[DFT-r2SCAN] Ge (germanium), N–Al defect pair (N_Ge–Al_Ge), at the measured lattice, charge -2, Cs symmetry, atom: the defect's Al, with 1 N and 3 Ge as neighbours (remark: the cell may be too small): single-atom spring constant k_max along the stiffest direction with all other atoms clamped = 15.6 eV/Å², self-force constant along the middle principal axis with the rest of the lattice frozen = 8.42 eV/Å², smallest eigenvalue of the on-site force-constant matrix with all other atoms held fixed = 7.29 eV/Å²
[DFT-r2SCAN] InP (indium phosphide), O–Mg defect pair (O_P–Mg_In), charge 0, C3v symmetry, atom: the defect's O, with 1 Mg and 3 In as neighbours: single-atom spring constant k_max along the stiffest direction with all other atoms clamped = 6.38 eV/Å², self-force constant along the middle principal axis with the rest of the lattice frozen = 4.22 eV/Å², smallest eigenvalue of the on-site force-constant matrix with all other atoms held fixed = 4.10 eV/Å²
[DFT-r2SCAN] θ-Al2O3 (space group C2/m), N on O's site next to Si on Al's site, charge +1, at a 3-fold site of O, C1 symmetry, atom: the defect's N, with 1 Si and 2 Al as neighbours: single-atom spring constant k_max along the stiffest direction with all other atoms clamped = 33.7 eV/Å², self-force constant along the middle principal axis with the rest of the lattice frozen = 23.1 eV/Å², smallest eigenvalue of the on-site force-constant matrix with all other atoms held fixed = 9.21 eV/Å²